With DFT-r2SCAN, we obtain for Na4SnO3 (#9) an electron density of states mass of 2.8 m_e, an effective density of conduction states at 300 K of 1.2e+20 per cm³, a distance to the next conduction band of 0.65 eV, a hole mass of 2.3 m_e, a hole density of states mass of 2.6 m_e and an effective density of valence states at 300 K of 1.1e+20 per cm³. With DFT-r2SCAN, we obtain for CrFe3Al2 (#65) an electrons per atom (filled shells, Cr 3d) of 5.2, a band centre from the Fermi level (filled shells, Cr 3d) of -2.22 eV, an electrons per atom (filled shells, Fe 3d) of 6.8, a band centre from the Fermi level (filled shells, Fe 3d) of -2.55 eV, an electrons per atom (filled shells, Al 3p) of 2.5 and a band centre from the Fermi level (filled shells, Al 3p) of -3.98 eV.